1. Si dangling bond back-bonded to three Si atoms near the HfSiO4/Si(001) interface, 0.6 Å into the Si from interface 1, the upper (001) face of Si against HfSiO4, total charge 0, reaction: Si• + H2 → Si-H + H: LC-ωPBE (remark: one path at one site in one model; the released atom ends up bonded, not free; the products have a lower arrangement; the same calculation in HSE06 missed its lab check) final-state energy on the reaction path, measured from the unreacted neutral dangling bond and isolated H2 1.02 eV
2. RhSi (No. 62), (201) face, outer planes as cut: RhSi/RhSi/Rh/Si at depths of 0.0/1.0/1.3/1.6 Å, axes: 5.6 × 3.1 × 6.4 Å: rev-vdW-DF2 (remark: not checked against measurements) surface energy γ 2.42 J m⁻²